DFT results

NdRh3B2 (space group P6/mmm); DFT (r2SCAN); elastic constant C11 387 GPa; elastic constant C12 109 GPa; elastic constant C13 180 GPa; elastic constant C33 251 GPa; elastic constant C44 103 GPa
BaMgMnS3 (space group Cmcm); DFT (r2SCAN); elastic constant C44 14.4 GPa; elastic constant C55 34.1 GPa; elastic constant C66 34.4 GPa
Sc2Rh2Zn (space group C2/c, no. 15); DFT (r2SCAN); elastic constant C11 179 GPa; elastic constant C12 90.5 GPa; elastic constant C13 87.2 GPa; elastic constant C22 174 GPa; elastic constant C23 93.6 GPa; elastic constant C33 138 GPa
Hf2Mo2C3 (space group C2/m); DFT (r2SCAN); elastic constant C44 140 GPa; elastic constant C55 80.1 GPa; elastic constant C66 195 GPa; elastic constant C15 48.4 GPa; elastic constant C25 -0.6 GPa; elastic constant C35 51.0 GPa